Computed values

compound, space group, system, method, result
C15 Al2Y, -, -, PET-OMAD-S (machine-learned potential), volume 19.8 Å³/atom
K, Im-3m, -2% uniaxial strain parallel to [110], MACE-MPA-0 (machine-learned potential), "energy relative to the unstrained cell 0.307 meV/atom; uniaxial stress, positive in tension -0.061 GPa"